Calculated properties

Formula & Functional & Remark & Adatom energy at the step bottom relative to the terrace [eV] \\
\hline
Mo monomer at a close-packed step on Pd(100) & r2SCAN+rVV10 & the adatom is metastable, as it's lower once it enters or rearranges the surface; the slab's magnetism may be an artefact & -0.514 \\
one Mn adatom at the A step of Cu(111), the step with a square microfacet & DFT-PBEsol & - & -0.714 \\
a single Ta adatom at a close-packed step of Ni(100) & RPBE & the adatom is metastable, as it's lower once it enters or rearranges the surface & -0.602 \\
Pd monomer at a close-packed step on Ir(100) & RPBE & - & -0.145 \\
single Ni adatom at a close-packed step of fcc Co(100) & RPBE & - & -0.367 \\